At the r2SCAN+rVV10 level, Pm-3m HoHg(110) on P3m1 CuScS2(11-20) (remark: this method failed a lab check: work of separation) shows a work of separation of 1.59 J/m².
According to r2SCAN+rVV10, cubic LaAlO₃ (100) covered by Pd₄Se (001), lattice match 2 (remark: this method failed a lab check: work of separation) has a work of separation of 1.98 J/m².
According to r2SCAN+rVV10, Fm-3m Co2MnSn(111) on Fm-3m Cu(111) has a work of separation of 3.37 J/m², a shortest distance across of 2.31 Å and a contact potential of -0.832 eV.
At the r2SCAN+rVV10 level, Co₂MnGa (110) covered by Pt (110) shows a work of separation of 4.68 J/m², a shortest distance across of 2.54 Å and a contact potential of 0.632 eV.
According to r2SCAN+rVV10 with HSE06 band edges, RuP₂ (101)/LiI (100) has a valence offset (film less substrate) of 1.59 eV and a conduction offset (film less substrate) of -2.33 eV.
At the r2SCAN+rVV10 with HSE06 band edges level, the ScRh₃ (111)/TiO₂ (101) (P4₂/mnm) contact (remark: this method failed a lab check: a barrier's change between two metals on one substrate) shows an electron barrier of 0.536 eV and a hole barrier of 2.84 eV.
According to r2SCAN+rVV10 with HSE06 band edges, Si (100)/YN (100) has a valence offset (film less substrate) of 0.827 eV and a conduction offset (film less substrate) of 0.878 eV.
At the a learned potential, on a structure that it relaxed and DFT didn't level, the yttrium hafnium nitride Y₅Hf₃N₈ (R3̄m) (partner: ZnO(10-10)) shows a work of adhesion to ZnO(10−10) by a learned potential, on a structure that it relaxed and DFT didn't of 1.41 J/m² and a wetting ratio with ZnO(10−10) by a learned potential, on a structure that it relaxed and DFT didn't of 0.45.
According to r2SCAN+rVV10, TaP (101) covered by Ti₂AlN (0001) has a work of separation of 4.72 J/m², a shortest distance across of 2.20 Å and a contact potential of -0.717 eV.
According to r2SCAN+rVV10, a vertical BN/CdI₂ heterostructure of monolayers has a binding energy of 12.5 meV/Å², a spacing of 3.63 Å and an interface dipole of -0.0927 eV.
According to HSE06 + SOC, GaSb/Cd0.625Mg0.375Se on GaSb(110) (remark: this method failed a lab check: barrier for electrons) has an electron barrier from the first layer into the second of -0.409 eV.
According to r2SCAN+rVV10, Fm-3m Al(111) on R-3c GaF3(10-14), fit 2 (remark: this method failed a lab check: work of separation) has a work of separation of 1.14 J/m².
At the r2SCAN+rVV10 level, TiS₃ (101̄) covered by orthorhombic perovskite BaTiO₃ (010), lattice match 2 shows a work of separation of 0.610 J/m², a shortest distance across of 2.08 Å and an interface dipole of -0.496 eV.
At the r2SCAN+rVV10 with HSE06 band edges level, the Ta (110)/YOF (0001) contact (remark: this method failed a lab check: a barrier's change between two metals on one substrate) shows an electron barrier of 2.38 eV and a hole barrier of 4.28 eV.
According to an estimate of the branch point (r2SCAN), Zn2SiO4 (Pbca) has a height of the branch point above the valence-band top of 3.32 eV.
According to r2SCAN+rVV10, CdTe (110) covered by CaPtF₆ (011̄2) has a work of separation of 0.229 J/m², a shortest distance across of 2.44 Å and an interface dipole of 0.173 eV.